Relaxed structures from a DFT study of O on P's site at the P core of the 90° Shockley partial in InP (F-43m)

They can include metastable forms and reference structures, such as a clean host or a free molecule. Learned potentials proposed many of the starting structures, and made any amorphous part.

The defect in the dipole's cell (In288OP287, charge -2, net moment 1 μB), relaxed in r2SCAN:
576
Lattice="20.4103 -20.5032 0.021 22.9027 20.5032 -0.0398 0 0 16.707" pbc="T T T"
P 11.412 -10.705 0.011
P 25.871 -10.65 0.003
In 21.084 -9.83 0.005
In 28.275 -9.81 0.001
P 21.138 -7.27 0.009
P 28.302 -7.263 0.016
In 8.955 -6.376 0.011
In 23.549 -6.4 0.008
In 30.701 -6.421 0.035
P 16.486 -3.852 -0.002
P 30.781 -3.879 0.044
P 8.855 -3.818 0.012
P 23.692 -3.843 0.012
In 18.933 -2.993 0.007
In 26.102 -2.959 0.002
P 19.362 -0.458 0.002
P 26.525 -0.426 -0.009
In 8.187 0.406 0.034
In 21.77 0.435 -0.008
P 22.069 2.985 0.003
P 29.332 2.959 0.004
P 15 3.107 -0.012
In 31.841 3.66 0.033
In 17.377 3.9 0.004
In 24.491 3.855 0.005
P 31.879 6.279 0.007
P 17.441 6.443 0.006
P 24.599 6.415 0.001
In 19.833 7.281 -0.001
In 27.022 7.261 0.005
P 12.643 9.806 -0.018
P 19.842 9.831 -0.003
P 27.054 9.825 -0.009
In 15.031 10.663 0.012
In 22.237 10.692 -0.014
In 29.479 10.67 -0.002
P 14.984 13.211 0.039
P 22.184 13.248 -0.028
P 29.445 13.236 -0.023
In 17.374 14.052 -0.022
In 24.587 14.103 -0.031
P 3.534 -0.443 0.061
In 33.16 -3.009 0.235
In 14.546 0.593 0.205
P 33.845 -0.565 0.683
In 12.055 0.596 1.468
P 35.918 -0.588 1.786
P 12.756 -3.727 1.93
In 12.674 -6.309 2.028
In 40.824 0.43 2.002
P 11.421 3.04 2.017
In 6.751 3.897 2.032
In 9.062 7.287 2.034
P 20.836 16.642 2.028
In 23.22 17.511 2.032
P 22.834 20.056 2.027
P 17.605 -17.518 2.067
In 20.013 -16.66 2.083
P 19.904 -14.102 2.087
P 27.08 -14.059 2.069
In 15.013 -13.288 2.091
In 22.309 -13.246 2.091
P 15.032 -10.702 2.089
P 22.282 -10.689 2.092
P 29.448 -10.677 2.083
In 31.859 -9.891 2.093
In 10.216 -9.785 2.103
In 17.457 -9.836 2.094
In 24.682 -9.82 2.095
P 31.849 -7.361 2.099
P 17.516 -7.267 2.103
P 24.719 -7.267 2.097
P 10.233 -7.192 2.096
In 19.944 -6.411 2.1
In 27.121 -6.414 2.098
P 20.097 -3.85 2.11
P 27.218 -3.863 2.096
P 5.228 -3.822 2.098
In 36.506 -3.067 2.075
In 22.525 -2.973 2.099
In 29.616 -3.021 2.108
In 7.65 -2.918 2.137
In 15.283 -2.934 2.065
P 29.957 -0.482 2.065
P 15.906 -0.445 2.126
P 22.903 -0.429 2.101
In 4.784 0.429 2.125
In 18.281 0.42 2.12
In 25.333 0.451 2.065
P 4.389 2.976 2.068
P 18.505 2.978 2.092
P 25.69 2.997 2.096
In 35.517 3.677 2.061
In 20.9 3.848 2.098
In 28.151 3.829 2.103
In 13.784 3.946 2.052
P 35.497 6.291 2.057
P 21.005 6.406 2.09
P 28.236 6.397 2.094
P 13.836 6.48 2.084
In 30.688 7.196 2.101
In 16.241 7.273 2.089
In 23.408 7.275 2.091
P 16.237 9.818 2.093
P 23.438 9.836 2.079
P 30.71 9.791 2.08
In 18.631 10.668 2.082
In 25.849 10.695 2.078
P 18.58 13.217 2.068
P 25.814 13.257 2.063
In 20.964 14.09 2.057
In 28.233 14.119 2.069
In 34.227 -6.511 2.193
P 33.012 2.835 2.203
P 34.17 -3.988 2.336
P 7.24 -0.378 2.252
In 32.339 0.325 2.526
P 12.319 -0.421 3.86
In 37.148 0.4 3.909
In 11.647 -2.889 4.09
P 39.634 -0.44 4.069
In 1.13 0.429 4.134
In 28.826 0.422 4.12
P 14.917 2.974 4.127
P 36.852 2.953 4.129
P 7.871 3.105 4.144
In 39.275 3.826 4.116
In 10.262 3.941 4.116
P 10.253 6.483 4.125
In 34.308 7.217 4.149
P 22.174 13.234 4.146
P 29.514 13.299 4.15
In 24.575 14.093 4.146
P 24.442 16.647 4.124
In 19.651 17.527 4.114
P 21.219 -17.522 4.17
In 23.619 -16.664 4.179
P 16.275 -14.112 4.172
P 23.503 -14.108 4.179
In 18.691 -13.254 4.176
In 25.897 -13.25 4.176
P 11.42 -10.692 4.188
P 18.676 -10.691 4.178
P 25.853 -10.699 4.181
In 28.251 -9.867 4.176
In 13.832 -9.779 4.168
In 21.089 -9.834 4.181
P 21.141 -7.275 4.184
P 28.25 -7.328 4.186
P 13.862 -7.191 4.151
In 30.664 -6.583 4.19
In 16.313 -6.372 4.187
In 23.547 -6.402 4.184
In 9.033 -6.248 4.188
P 30.637 -4.066 4.176
P 37.715 -3.899 4.155
P 16.433 -3.807 4.199
P 23.687 -3.847 4.188
P 9.069 -3.638 4.196
In 3.941 -2.992 4.173
In 18.902 -2.971 4.195
In 26.095 -2.981 4.184
P 3.539 -0.449 4.167
P 26.43 -0.435 4.185
In 14.716 0.399 4.202
In 21.775 0.436 4.221
P 29.348 2.948 4.208
P 22.08 2.987 4.187
In 17.307 3.831 4.169
In 24.5 3.859 4.184
P 31.881 6.326 4.224
P 17.403 6.39 4.177
P 24.614 6.423 4.178
In 19.801 7.248 4.174
In 12.651 7.293 4.175
In 27.038 7.281 4.177
P 12.64 9.829 4.18
P 19.825 9.803 4.166
P 27.08 9.851 4.165
In 15.052 10.617 4.197
In 22.221 10.677 4.164
In 29.511 10.711 4.163
P 15.031 13.15 4.228
In 17.394 14.056 4.163
P 19.348 -0.437 4.259
In 31.857 3.735 4.29
In 32.938 -3.123 4.413
In 8.358 0.587 4.383
P 32.259 -0.645 5.066
In 10.843 0.588 5.656
P 30.218 -0.623 6.004
P 36.199 -0.493 6.078
In 40.864 0.434 6.144
In 36.527 -3.039 6.227
P 11.426 3.039 6.181
In 13.816 3.862 6.231
P 13.829 6.419 6.248
P 35.557 6.396 6.244
In 9.063 7.282 6.227
P 18.598 13.195 6.239
P 25.802 13.244 6.235
In 20.975 14.091 6.235
In 28.219 14.099 6.229
P 20.853 16.646 6.203
In 23.236 17.52 6.216
P 22.888 20.071 6.198
P 17.602 -17.518 6.252
In 20.015 -16.663 6.262
P 19.903 -14.104 6.268
P 27.079 -14.064 6.279
In 22.31 -13.25 6.27
In 15.069 -13.233 6.261
P 15.054 -10.662 6.254
P 22.28 -10.691 6.272
P 29.45 -10.676 6.269
In 31.855 -9.868 6.294
In 10.219 -9.781 6.276
In 17.48 -9.819 6.266
In 24.679 -9.824 6.267
P 17.534 -7.258 6.262
P 24.714 -7.271 6.275
P 31.848 -7.331 6.304
P 10.233 -7.19 6.275
In 34.248 -6.535 6.332
In 19.959 -6.405 6.273
In 27.119 -6.438 6.277
In 12.673 -6.308 6.264
P 27.205 -3.887 6.282
P 5.204 -3.849 6.255
P 20.113 -3.85 6.272
P 12.744 -3.722 6.273
In 29.605 -3.112 6.254
In 22.539 -2.975 6.282
In 7.614 -2.925 6.261
In 15.251 -2.917 6.311
P 6.99 -0.436 6.315
P 22.958 -0.437 6.298
In 4.619 0.422 6.294
In 18.117 0.43 6.333
In 25.372 0.457 6.307
P 4.376 2.981 6.256
P 18.476 2.978 6.267
P 25.691 3.005 6.281
In 20.884 3.84 6.268
In 28.138 3.848 6.271
In 35.649 3.831 6.252
In 6.75 3.888 6.259
P 20.995 6.401 6.264
P 28.233 6.412 6.273
In 16.228 7.245 6.27
In 30.676 7.236 6.296
In 23.4 7.269 6.26
P 16.241 9.791 6.285
P 23.43 9.829 6.253
P 30.705 9.819 6.263
In 18.634 10.647 6.255
In 25.843 10.684 6.25
P 34.215 -4 6.399
P 15.655 -0.378 6.43
P 33.23 2.924 6.392
In 33.901 0.443 6.693
P 10.572 -0.437 8.033
In 37.39 0.399 8.134
P 13.898 -7.237 8.329
P 37.723 -3.939 8.296
In 11.271 -2.907 8.262
P 39.778 -0.454 8.266
P 26.68 -0.43 8.312
In 29.187 0.421 8.288
P 36.882 2.929 8.328
P 7.928 2.984 8.326
P 29.401 2.97 8.335
P 14.996 3.107 8.343
In 39.29 3.844 8.316
In 10.288 3.9 8.281
P 10.25 6.448 8.31
In 34.308 7.23 8.341
In 12.65 7.264 8.336
P 27.052 9.826 8.344
In 22.235 10.695 8.342
In 29.474 10.679 8.347
P 29.442 13.244 8.329
P 22.185 13.25 8.33
In 17.401 14.022 8.325
In 24.589 14.105 8.326
P 24.462 16.66 8.31
In 19.659 17.494 8.296
P 21.216 -17.521 8.356
In 23.611 -16.657 8.362
P 16.281 -14.096 8.356
P 23.51 -14.096 8.36
In 18.699 -13.242 8.36
In 25.893 -13.195 8.352
P 11.418 -10.682 8.371
P 18.679 -10.678 8.36
P 25.876 -10.646 8.358
In 13.843 -9.811 8.351
In 21.094 -9.822 8.362
In 28.28 -9.805 8.354
P 21.147 -7.261 8.366
P 28.312 -7.253 8.367
In 8.954 -6.373 8.366
In 16.339 -6.4 8.357
In 23.559 -6.392 8.368
In 30.715 -6.412 8.384
P 30.795 -3.851 8.379
P 8.853 -3.816 8.367
P 16.492 -3.845 8.355
P 23.714 -3.833 8.371
In 3.969 -2.982 8.356
In 18.941 -2.987 8.369
In 26.129 -2.955 8.373
P 19.375 -0.452 8.366
P 3.544 -0.442 8.425
In 1.12 0.428 8.365
In 8.182 0.406 8.389
In 21.787 0.437 8.372
P 22.068 2.989 8.36
In 17.372 3.903 8.36
In 24.488 3.861 8.363
P 31.891 6.321 8.382
P 17.437 6.446 8.362
P 24.596 6.419 8.355
In 19.829 7.284 8.354
In 27.02 7.262 8.36
P 12.642 9.807 8.354
P 19.839 9.834 8.351
In 15.044 10.624 8.374
P 15.016 13.166 8.409
In 33.224 -3.115 8.55
In 31.897 3.723 8.46
In 14.54 0.594 8.56
P 34.012 -0.658 9.082
In 12.051 0.596 9.823
P 36.035 -0.645 10.037
P 12.755 -3.724 10.284
P 17.618 -17.512 10.44
In 20.025 -16.653 10.448
P 19.91 -14.096 10.448
P 27.083 -14.05 10.426
In 15.023 -13.284 10.447
In 22.316 -13.239 10.449
P 15.037 -10.698 10.445
P 22.292 -10.68 10.448
P 29.449 -10.661 10.442
In 12.675 -6.305 10.384
In 36.56 -3.148 10.399
In 15.283 -2.932 10.42
P 22.989 -0.425 10.447
In 25.459 0.435 10.42
In 40.832 0.439 10.402
P 4.391 2.98 10.425
P 11.42 3.041 10.372
P 18.503 2.982 10.446
P 25.708 2.991 10.435
In 35.537 3.681 10.425
In 28.165 3.807 10.449
In 6.753 3.905 10.389
In 13.782 3.946 10.408
P 35.507 6.292 10.414
P 21.002 6.413 10.445
P 28.242 6.384 10.436
P 13.837 6.479 10.441
In 9.064 7.3 10.392
In 23.405 7.28 10.445
P 23.436 9.84 10.434
P 30.706 9.816 10.433
In 18.633 10.665 10.442
In 25.848 10.697 10.433
P 18.585 13.214 10.434
P 25.813 13.259 10.42
In 20.969 14.088 10.42
In 28.231 14.121 10.424
P 20.84 16.642 10.399
In 23.224 17.512 10.397
P 22.838 20.058 10.401
In 31.854 -9.859 10.457
In 10.217 -9.777 10.464
In 17.463 -9.831 10.45
In 24.692 -9.809 10.452
P 17.525 -7.261 10.458
P 24.738 -7.255 10.454
P 31.842 -7.32 10.471
P 10.234 -7.186 10.452
In 34.242 -6.547 10.545
In 19.954 -6.404 10.457
In 27.14 -6.396 10.455
P 5.227 -3.82 10.457
P 20.118 -3.843 10.466
P 27.26 -3.843 10.459
In 22.55 -2.963 10.461
In 29.662 -3.002 10.48
In 7.649 -2.917 10.494
P 30.118 -0.474 10.48
P 15.904 -0.443 10.479
In 4.787 0.433 10.49
In 18.277 0.424 10.474
In 20.897 3.855 10.451
In 30.676 7.231 10.46
In 16.242 7.269 10.452
P 16.242 9.813 10.467
P 7.241 -0.377 10.611
P 33.048 2.81 10.599
P 34.221 -4.021 10.66
In 32.535 0.264 10.914
P 12.317 -0.421 12.213
In 11.647 -2.889 12.444
P 39.534 -0.447 12.406
In 37.005 0.349 12.387
P 21.228 -17.517 12.533
In 23.627 -16.653 12.538
P 16.263 -14.127 12.531
P 23.514 -14.095 12.536
In 18.681 -13.26 12.534
In 25.908 -13.226 12.532
P 11.422 -10.699 12.542
P 18.676 -10.696 12.533
P 25.877 -10.67 12.537
In 13.831 -9.784 12.525
In 21.09 -9.832 12.536
In 28.274 -9.811 12.534
P 21.153 -7.271 12.538
P 28.298 -7.263 12.544
P 13.863 -7.195 12.505
In 16.313 -6.373 12.541
In 23.562 -6.392 12.542
In 9.033 -6.246 12.544
P 37.698 -3.903 12.537
P 23.724 -3.837 12.544
In 3.938 -2.991 12.534
In 18.905 -2.97 12.542
P 3.534 -0.447 12.529
P 26.564 -0.426 12.547
In 1.123 0.432 12.509
In 21.794 0.433 12.544
P 36.835 2.915 12.489
P 14.919 2.973 12.48
P 22.085 2.986 12.531
P 7.873 3.109 12.498
In 17.308 3.832 12.526
In 39.258 3.809 12.481
In 10.263 3.946 12.471
In 24.507 3.853 12.528
P 17.405 6.391 12.538
P 24.616 6.418 12.524
P 10.255 6.488 12.479
In 34.308 7.208 12.511
In 12.651 7.302 12.527
In 19.802 7.252 12.532
In 27.04 7.273 12.522
P 12.639 9.839 12.532
P 19.826 9.807 12.528
P 27.081 9.846 12.514
In 22.221 10.679 12.522
In 29.507 10.718 12.52
P 22.173 13.236 12.51
P 29.513 13.304 12.505
In 17.389 14.055 12.526
In 24.574 14.093 12.505
P 24.439 16.649 12.49
In 19.63 17.526 12.476
In 30.7 -6.432 12.561
P 30.742 -3.89 12.575
P 16.435 -3.808 12.55
P 9.069 -3.637 12.551
In 26.141 -2.96 12.562
P 19.361 -0.437 12.599
In 14.713 0.399 12.555
In 29.026 0.4 12.635
P 29.348 2.962 12.558
In 31.828 3.771 12.645
P 31.874 6.35 12.561
In 15.048 10.632 12.564
P 15.02 13.166 12.607
In 33.073 -2.911 12.664
O 33.077 -0.786 12.654
In 8.362 0.591 12.738
In 10.845 0.591 14.01
P 35.913 -0.514 14.479
In 40.775 0.415 14.506
P 11.43 3.041 14.534
P 22.827 20.072 14.546
P 17.59 -17.528 14.608
In 20.003 -16.669 14.617
P 19.899 -14.107 14.622
P 27.083 -14.058 14.632
In 15.023 -13.28 14.617
In 22.307 -13.247 14.623
P 15.037 -10.697 14.606
P 22.287 -10.685 14.625
P 29.452 -10.664 14.621
In 10.219 -9.786 14.629
In 17.462 -9.838 14.618
In 24.687 -9.807 14.62
In 31.853 -9.843 14.639
P 17.527 -7.273 14.614
P 24.738 -7.252 14.63
P 10.234 -7.194 14.628
In 19.952 -6.413 14.622
In 27.144 -6.388 14.635
In 12.672 -6.311 14.617
P 5.206 -3.85 14.61
P 20.109 -3.857 14.618
P 27.283 -3.838 14.648
P 12.744 -3.724 14.625
In 22.536 -2.98 14.623
In 36.492 -2.997 14.601
In 7.616 -2.925 14.616
P 30.343 -0.464 14.646
P 22.95 -0.441 14.627
In 4.625 0.425 14.648
In 25.366 0.448 14.615
P 4.382 2.984 14.611
P 18.481 2.974 14.618
P 25.685 2.999 14.624
In 35.525 3.7 14.595
In 20.89 3.836 14.615
In 6.754 3.894 14.613
In 13.82 3.863 14.583
In 28.131 3.851 14.629
P 35.516 6.305 14.592
P 13.832 6.42 14.597
P 21 6.398 14.616
P 28.23 6.415 14.621
In 30.672 7.236 14.648
In 9.065 7.293 14.579
In 16.228 7.253 14.627
In 23.406 7.263 14.611
P 16.239 9.8 14.646
P 23.434 9.824 14.606
P 30.704 9.819 14.614
In 18.631 10.657 14.615
In 25.847 10.678 14.602
P 18.586 13.206 14.608
P 25.805 13.239 14.589
In 20.964 14.099 14.593
In 28.22 14.098 14.587
P 20.829 16.655 14.57
In 23.214 17.524 14.573
P 31.838 -7.307 14.651
In 34.209 -6.437 14.678
P 34.148 -3.896 14.749
In 15.251 -2.918 14.661
In 29.677 -2.925 14.669
P 6.994 -0.436 14.669
In 33.208 0.081 14.685
In 18.12 0.428 14.673
P 33.1 2.755 14.653
P 15.657 -0.38 14.778
P 10.577 -0.438 16.386
In 37.202 0.354 16.501
In 11.273 -2.908 16.615
P 39.654 -0.45 16.618
In 28.99 0.409 16.603
In 10.291 3.901 16.633
P 21.214 -17.524 16.704
In 23.608 -16.659 16.713
P 16.262 -14.113 16.707
P 23.507 -14.099 16.711
In 18.68 -13.254 16.71
In 25.89 -13.198 16.704
P 18.669 -10.689 16.711
In 13.834 -9.825 16.7
P 13.893 -7.249 16.68
In 16.332 -6.408 16.706
P 37.67 -3.913 16.679
In 3.966 -2.981 16.705
In 1.104 0.422 16.697
P 36.833 2.912 16.669
P 7.932 2.984 16.678
In 39.242 3.823 16.659
P 10.253 6.449 16.658
In 34.291 7.2 16.68
In 12.653 7.264 16.681
P 24.459 16.659 16.655
In 19.611 17.509 16.655
